First-principles data

Crystal  Space group  Case  Theory  Remark  Result
TiNbCN  I41md  (110) surface, 7.7 Å film  r2SCAN  -  work function Φ 3.40 eV
Mn3Al3SiGe2  Fmm2  -  TM  doubtful  m_h* (harmonic average over directions) 1.047 m_0
La5GaTe8  I-4  neutral vacant La site (VLa) (site 1 of 2), 28-atom cell  PBEsol  -  average nearest-neighbor outward relaxation at the defect site -0.030 Å; maximum host-atom displacement Δr_max 0.452 Å
Ca2Ir3Rh  R-3m  -  OFR2  -  volume per atom 17.5 Å3/atom
niobium monosulfide  P-3m1  Nb-site vanadium, 1 in 18  TM  -  DOS near E_F (about ±0.4 eV) 0.656 states/eV per atom
AlB3N2P2  Cm  sheet, 1 layer  r2SCAN+D3(BJ)  -  theoretical bandgap 2.02 eV
Mg3Zr2  R-3m  Zr-site Ti (TiZr), 1 in 14  TM  doubtful: it includes the strain energy of another functional's geometry  substitution energy 0.12 eV
VMoSi  P-62m  (10-10) facet, 17.2 Å film  r2SCAN  -  mean NN distance 2.460 Å; slab thickness d between the centres of the outermost atoms 15.59 Å; smallest interatomic separation 2.344 Å
RuNiCuAl2  I4mm  (110) facet, 6.3 Å film  HISS  doubtful: it includes the strain energy of another functional's geometry  E_surf 2.12 J/m^2
Ca3PdIn3Sn2  P-62m  -  HSE03  -  theoretical bandgap 0.00 eV
TiMo2Al8  Cm  neutral vacant Mo site (VMo) (next to 11 Al and 1 Ti), 33-atom cell, from the pure elements  HSE06  doubtful: it includes the strain energy of another functional's geometry  energy of formation 2.17 eV
Ba2AgO6I  R-3  I-site Se (SeI), 1 in 4  PBEsol+D3(BJ)  doubtful  M_tot per cell 0.000 μB; largest atomic spin magnetic moment 0.000 μB
Ag2RhI6  R-3  -  r2SCAN+D3(BJ)  -  E_form -0.49 eV per atom
WAgCu  -  (100) film, about 11 Å thick, with Ru for the outermost Ag  AM05  -  DOS near E_F (about ±0.2 eV) 0.682 states/eV per atom
TaPt  P4/mmm  (101) surface, 13.8 Å film  r2SCAN  -  mean NN distance 2.772 Å; slab thickness d between the centres of the outermost atoms 11.52 Å; smallest interatomic separation 2.744 Å
CaMgNbN3  C2  -  MS1  -  m_h* (harmonic average over directions) 0.605 m_0
Fe4Pt4Ni  I4/mmm  (100) facet, 4.0 Å film  HISS  -  theoretical bandgap 0.00 eV
MgVGe  P4/nmm  neutral native Ge interstitial (Ge_i), 24-atom cell, from the pure elements  MS-PBEl  doubtful: it includes the strain energy of another functional's geometry  energy of formation 2.37 eV
Li2MgCoN2  R3m  -  r2SCAN+rVV10  not the ground state  largest atomic spin magnetic moment 2.385 μB
MgTiIrRh  F-43m  neutral Mg-on-Ir antisite (MgIr), 32-atom cell, from the pure elements  PBEsol  -  energy of formation 2.23 eV
Ga2AlPAs2  C2  Pb substituting for Ga (next to 3 As and 1 P), 1 in 12  HSE06  doubtful: it includes the strain energy of another functional's geometry  substitution energy 2.35 eV
Ta5Ru  P4/mmm  (110) facet, 11.3 Å film  MS-PBEl  -  work function Φ 4.49 eV
BaIr  R-3m  -  PBEsol  doubtful  spin polarisation near the Fermi level 6.22 %
Ca3Mg3Pd5AuGa6  C2/m  close pair  HSE06  doubtful: it includes the strain energy of another functional's geometry  E_int of the pair (< 0 for attraction) 0.037 eV